Simulation summary

When Au/1H-WS₂ free-standing monolayer with two adjacent top-face S monovacancies (one Au atom) (where it lands from above, in a periodic sheet of 79 atoms) is calculated with r2SCAN+rVV10, the highest occupied level relative to vacuum on the atom side is -4.86 eV and the lowest unoccupied molecular orbital (LUMO) energy with respect to the vacuum on the atom's side of the sheet is -4.51 eV. We ran RPBE//rev-vdW-DF2 on the elementary step CH₃CH(CH₃)NCHCHNC(CH₂)CH₃* → CH₃CH(CH₃)NCHCNC(CH₂)CH₃* + H* on the Ni-terminated (100) surface of δ-Ni₂Si (axes b < a < c) and found that its Ea from the adsorbed reactant is 0.27 eV and its ETS − E(gas-phase reactant) is -0.33 eV.